1. unsupported 8-cation-layer HfO2 (110) slab cleaved from the monoclinic P21/c phase, 38 Å² surface cell, 1 O swapped for NH on each of the top and bottom faces: r2SCAN on r2SCAN+rVV10 geometries (remark: not checked against measurements) surface energy (mean of both faces, relative to the crystal and free NH3 and H2O at 0 K) 2.2 J/m², energy relative to the bulk monoclinic (P21/c) phase and free NH3 and H2O at 0 K 639.7 meV per cation, energy change from the bare film (per O replaced by NH, taking up NH3 and giving off H2O, negative if favorable) 1.187 eV
2. T-phase (P42/nmc) ZrO2 (101) film with 6 layers of metal ions and vacuum on both sides, pristine surface, indexed using lattice parameters 3.6, 3.6 and 5.2 Å: r2SCAN+rVV10 (remark: not checked against measurements) surface energy (mean of both faces) 1.5 J/m², energy relative to the bulk monoclinic (P21/c) phase 406.8 meV per cation, energy of the crystal that it was cut from relative to the bulk monoclinic (P21/c) phase 60.9 meV per cation, magnitude of the difference between its faces' vacuum levels 0.00 eV
3. a free-standing (101) film of 5 cation layers cut from tetragonal (P42/nmc) Hf0.5Zr0.5O2, indexed on a 3.6 × 3.6 × 5.2 Å cell, Hf and Zr in alternate planes, bare: LDA on r2SCAN+rVV10 geometries (remark: not checked against measurements) surface energy (mean of both faces) 1.4 J/m², energy relative to the bulk monoclinic (P21/c) phase 491.0 meV per cation, energy of the crystal that it was cut from relative to the bulk monoclinic (P21/c) phase 84.7 meV per cation, magnitude of the difference between its faces' vacuum levels 0.01 eV
4. isolated slab of 6 cation layers cleaved from bulk rutile TiO2 (P42/mnm) along the (100) plane, adsorbate-free: r2SCAN+rVV10 (remark: not checked against measurements) surface energy (mean of both faces) 1.2 J/m², magnitude of the difference between its faces' vacuum levels 0.00 eV
5. cubic CoSi2 in Fm-3m, #225, (311) surface, outer planes as cut: Si/Co/Si/Si at depths of 0.0/0.4/0.8/1.6 Å: rev-vdW-DF2 (remark: not checked against measurements) surface energy 2.2 J/m²